First-principles data

- B2 PtAl: v2-sregTM (remark: doubtful) reflectance at 589 nm 44.87 %, 589 nm refractive index 1.965, absorption index k at 589 nm 2.338, 193 nm refractive index 2.167
- La₂Pd₅Pt₃Al₆ [Pm, no. 6]: r2SCAN reflectance at 589 nm 60.34 %, 589 nm refractive index 1.776, absorption index k at 589 nm 3.195, absorption index k at 193 nm 1.574
- In₆GaBi [P4/mmm, no. 123]: GAM reflectance at 589 nm 91.06 %, 589 nm refractive index 1.056, absorption index k at 589 nm 6.560, 193 nm refractive index 0.089, absorption index k at 193 nm 1.910
- Ge₃NO₄F₃ [R3, no. 146]: HSE06 reflectance at 589 nm 8.883 %, 589 nm refractive index 1.849, absorption index k at 589 nm 0.000, 193 nm refractive index 1.939, absorption index k at 193 nm 0.780
- Li₃Zn₅Ag₆ [Amm2, no. 38]: r2SCAN reflectance at 589 nm 86.37 %, 589 nm refractive index 0.654, absorption index k at 589 nm 4.058, 193 nm refractive index 0.799, absorption index k at 193 nm 1.508
- Hf₃TiP₅ [Cm, no. 8]: r2SCAN reflectance at 589 nm 41.98 %, 589 nm refractive index 3.163, absorption index k at 589 nm 2.116, 193 nm refractive index 1.833, absorption index k at 193 nm 2.169
- ZnSnO₃ [R-3c, no. 167]: HSE06+BSE reflectance at 589 nm 13.11 %, 589 nm refractive index 2.135
- Ga₃AlIn₂Sb₃As₃ [P1, no. 1]: SCAN reflectance at 589 nm 41.55 %, 589 nm refractive index 4.250, absorption index k at 589 nm 1.234, 193 nm refractive index 0.989, absorption index k at 193 nm 2.399
- Hf₂As [P4/nmm, no. 129]: r2SCAN (remark: doubtful) reflectance at 589 nm 49.58 %, absorption index k at 589 nm 2.788
- Ti₂PtAl₃ [P6₃/mmc, no. 194]: PBEsol reflectance at 589 nm 53.98 %, 589 nm refractive index 2.825, absorption index k at 589 nm 3.151, 193 nm refractive index 1.373, absorption index k at 193 nm 2.515
- Hf3Ir2PdZnIn2 [Amm2]: r2SCAN reflectance at 589 nm 50.91 %, 589 nm refractive index 3.967, absorption index k at 589 nm 2.766, 193 nm refractive index 1.467, absorption index k at 193 nm 2.364
- ScHf₂B₆ [P-31m, no. 162]: r2SCAN reflectance at 589 nm 41.13 %, 589 nm refractive index 3.708, absorption index k at 589 nm 1.740, 193 nm refractive index 2.028, absorption index k at 193 nm 1.811
- CuAl6 [R-3]: r2SCAN reflectance at 589 nm 79.52 %, 589 nm refractive index 2.379, absorption index k at 589 nm 5.919, 193 nm refractive index 0.340, absorption index k at 193 nm 2.319